When rhombohedral CdBe₃SeTe₃ [R3m, rhombohedral] (at a pressure of 2 GPa) is calculated with DFT (PBEsol) (remark: without LO-TO splitting), the highest optical phonon frequency at Γ is 548 1/cm.
We ran DFT-LDA on orthorhombic ScCoC₂ [Amm2, orthorhombic] and found that its N(E) within ~0.2 eV of E_F is 0.384 states/eV per atom, its avg. Fermi velocity v_F is 2.775 10⁵ m/s, its Voigt–Reuss–Hill shear modulus is 112.5 GPa, its Young's modulus E in the Hill approximation is 286.8 GPa, its polycrystalline Poisson's ratio ν (Hill average) is 0.274 and its longitudinal sound speed in the polycrystalline material is 8.217 km/s.